First-principles data

formula; symmetry; system; functional; result
trigonal Sn₂NiSb₂; P-3m1; at 2 GPa; DFT-PBE; "lattice parameter along the a axis 3.357 Å; cell length c 24.22 Å; theoretical density 7.584 g/cm³; average nearest-neighbour interatomic distance 3.000 Å; average distance from the Ni site to its 6 nearest neighbors 2.466 Å"
rhombohedral ZnSnO₃ (zinc metastannate); R3c; -0.75% strain applied along the [0001] axis; DFT-PBE; electron band mass 0.17 m0